We ran r2SCAN on trigonal CaEuCu₂Sb₂ in P-3m1, trigonal and found that its mean Bader charge (Ca) is 1.43 e, its mean Bader charge (Eu) is 1.35 e, its mean Bader charge (Cu) is -0.27 e and its mean Bader charge (Sb) is -1.12 e.
When cubic CrRh₃Se₄ in P-43m, cubic is calculated with r2SCAN, the mean Bader charge (Cr) is 1.00 e, the mean Bader charge (Rh) is 0.06 e and the mean Bader charge (Se) is -0.29 e.